At the ωB97M-V//ωB97X-D3(BJ) level, gaseous ZrCl3(OMe2) (name: trichloro(dimethyl ether)zirconium) (remark: not checked against measurements) shows an adiabatic ionisation energy of 6.01 eV.
At the PBE0-D3(BJ)/SMD//B3LYP-D4 with no outer waters level, Ti(OH)4(H2O)2 + C6H6O3 = Ti(C6H5O3)(OH)3(H2O) + 2 H2O (aqueous) (ligand, in any protonation state: maltolate) (remark: not checked against measurements, and ωB97M-V/SMD's mean absolute error on binding constants is 8.1 log units) shows a log10 equilibrium constant (25 °C) of 10.5.
According to HSE06 hybrid DFT, an interstitial Mn atom in rutile SnO2 (P4_2/mnm) (remark: a lower state may be missing; this method missed its lab check on levels) has a ZPL position for hole capture by a center of charge +2 of 2.04 eV, a structural relaxation energy after a defect of charge +2 captures a hole of 1.32 eV, a ⟨ħω⟩ (h⁺ capture, initial q = +2) of 67 meV, a Huang–Rhys factor S (lower bound, hole capture, q = +2) of 19.8 and a crossing-point barrier for nonradiative multiphonon hole capture by the center in charge state +2 of 0.10 eV.
According to r2SCAN+rVV10, polar orthorhombic (Pca21) Hf0.5Zr0.5O2 with Mg on 3.12% of the cation sites and compensating vacancies on 1.56% of the O sites (ε_biax = +1%, (111) film, one Zr16Hf15MgO63 SQS, monodomain, axes: 1 long, 3 along P (P = 0 in fluorite)) (remark: not checked against measurements) has a C11 of 336 GPa, a C22 of 382 GPa, a C33 of 384 GPa, a C23 of 122 GPa, a C13 of 97 GPa and a C12 of 125 GPa.
According to PBEsol ΔSCF on r2SCAN+rVV10 geometries, a Si atom (bonded to 4 Cl, and to O of the surface) of intact adsorbed SiCl4 on MgO(111) (hydroxylated, bridging OH: 13.1 nm⁻²) (adsorption density 1.09 nm⁻²) (remark: not checked against measurements; a bond of the surface opens) has a Si 2p3/2 CLS relative to Si coordinated to 4 Cl in an isolated SiCl4 molecule of -3.87 eV.
According to r2SCAN on HSE06 geometries, an interstitial H atom adjacent to a Fe-for-Ga substitution in beta-Ga2O3 (C2/m) (charge +1, spin 5/2, on the Ga site with 6 O at a mean 2.00 Å, about Cs symmetry, nucleus: Ga with 6 O at 1.93 to 2.08 Å, 3.06 Å from the atom with the most spin, mean of 2 alike) has a ⁶⁹Ga quadrupolar coupling constant C_Q of 8.82 MHz and a spin density integrated over the atom's Voronoi cell of 0.004 electrons.
According to r2SCAN meta-GGA, orthorhombic Ca3Ga5 (Cmcm) (r2SCAN-relaxed structure, a < b < c) has an a-axis ρ₀λ figure of merit in the constant-mean-free-path approximation of 18.1 ×10⁻¹⁶ Ω m², a resistivity–mean free path product for transport along b, constant-λ approximation of 66.6 ×10⁻¹⁶ Ω m², a (ρ₀λ)_c, constant mean free path of 44.0 ×10⁻¹⁶ Ω m² and a ρλ product (constant mean free path, from the direction-averaged conductivity) of 32.2 ×10⁻¹⁶ Ω m².
At the LAK on r2SCAN geometries level, an H atom (neighbours Ga at 1.66 Å (which has 3 O), Zn at 1.83 Å (3 O), In at 2.20 Å (5 O); nearest O at 2.65 and 2.66 Å) at an O vacancy holding one H (charge 0; as H on metal; the missing O was bonded to 1 In, 1 Ga and 2 Zn; nearest metals Zn at 1.9 Å, Ga at 2.0 Å, In at 2.1 Å, Zn at 2.3 Å and Zn at 3.4 Å) in amorphous InGaZnO_x (In/Ga/Zn molar ratio 1/1/2) (remark: a learned potential made the glass; it may ionize in a larger cell; this form is never the stable one in HSE06) shows a N_s↑ − N_s↓ in the atom's PAW sphere of 0.002 electrons.
According to ωB97X-D3(BJ), gaseous Rh(CO)2(NO) (name: dicarbonyl(nitrosyl)rhodium) has a stockholder (Hirshfeld) charge on Rh of 0.14 e, a minimum Hirshfeld fragment charge of one carbonyl ligand of -0.04 e, a max. signed Hirshfeld charge on one CO ligand of -0.03 e and a Hirshfeld charge on the nitrosyl ligand of -0.07 e.
At the r2SCAN+rVV10 level, an inhibitor layer of aniline (bound by aniline → C6H6N* + ½ H2) on W(110) (clean surface) (grafting density 0.7 molecules/nm², 1.48 nm² simulation cell) shows a θ_vdW of 0.26, a maximum gap diameter, d_max of 7.7 angstrom and a mean height of the topmost atoms of the molecules above the surface of 2.9 angstrom.
According to HSE06 on r2SCAN geometries, an O atom (bonded to 4 Zn; 2.91 Å from the defect) at an O vacancy (charge +2; the missing O was bonded to 2 In, 1 Ga and 1 Zn; nearest metals Zn at 2.0 Å, In at 2.4 Å, Ga at 2.6 Å, In at 2.8 Å and Zn at 3.2 Å) in amorphous InGaZnO4 (cooled at 3 K/ps) (remark: such values missed their lab check; a learned potential made the glass) has a ¹⁷O NMR quadrupolar coupling parameter C_Q of 1.59 MHz.
According to r2SCAN + Boltzmann transport with a constant mean free path, tetragonal ZrNi4P2 (P4_2/mnm) (geometry optimized at the r²SCAN level) (remark: not checked against measurements) has a three-axis-averaged transverse orbital Δρ/ρ(0) at Bℓ = 100 T nm (ℓ the mean free path) of 1.8 %, a three-axis-averaged transverse orbital Δρ/ρ(0) at Bℓ = 1000 T nm (ℓ the mean free path) of 44 %, an ordinary (orbital) longitudinal magnetoresistance averaged over three axes at a field–mean-free-path product of 100 T nm of 0.65 % and an ordinary (orbital) longitudinal magnetoresistance averaged over three axes at a field–mean-free-path product of 1000 T nm of 13 %.
At the HSE06 hybrid DFT level, a N vacancy defect adjacent to a C-for-N substitution in cubic BN (F-43m) (lowest formation energy configuration for each q) (remark: not checked against measurements) shows a defect level E(+2/+1) − E_v, hydrostatic strain with ΔV/V₀ = -1.5% of 1.081 eV, a defect level E(+2/+1) − E_v, hydrostatic strain with ΔV/V₀ = +1.5% of 1.270 eV, a defect level (+2/+1) above E_v with -2% biaxial strain in the (001) plane, in the energetically preferred orientation of 0.931 eV, a defect level (+2/+1) above E_v with +2% biaxial strain in the (001) plane, in the energetically preferred orientation of 1.222 eV, a Fermi level above E_V at which the stable charge state changes between +2 and +1, for the lowest-energy defect orientation at -1% strain under uniaxial stress along [110] of 1.098 eV and a Fermi level above E_V at which the stable charge state changes between +2 and +1, for the lowest-energy defect orientation at +1% strain under uniaxial stress along [110] of 1.192 eV.
According to ωB97M-V without VV10//ωB97X-D3(BJ), gaseous SnI3 (name: tin triiodide) (remark: not checked against measurements) has a static electronic polarizability (α_xx + α_yy + α_zz)/3 of 23.4 Å3.
According to r2SCAN with spin–orbit coupling + Boltzmann transport with a constant mean free path, B2 PdAl (Pm-3m) (geometry optimized at the r²SCAN level) (remark: not checked against measurements) has a three-axis-averaged transverse orbital Δρ/ρ(0) at Bℓ = 100 T nm (ℓ the mean free path) of 0.50 %, a three-axis-averaged transverse orbital Δρ/ρ(0) at Bℓ = 1000 T nm (ℓ the mean free path) of 13 %, an ordinary (orbital) longitudinal magnetoresistance averaged over three axes at a field–mean-free-path product of 100 T nm of 0.13 % and an ordinary (orbital) longitudinal magnetoresistance averaged over three axes at a field–mean-free-path product of 1000 T nm of 5.7 %.
According to r2SCAN meta-GGA, an O atom (bonded to 2 In and 1 Zn; 2.81 Å from the defect) at interstitial H (charge +1; as a hydroxyl; nearest metals In at 2.4 Å, In at 2.6 Å, In at 2.8 Å, In at 2.9 Å and In at 3.4 Å) in amorphous InGaZnO_x (In/Ga/Zn molar ratio 3/1/2) (remark: such values missed their lab check; a learned potential made the glass; the sign means little, as η is near 1) has a ¹⁷O NMR quadrupolar coupling parameter C_Q of 3.13 MHz and an asymmetry parameter of the nuclear quadrupole interaction of 0.90.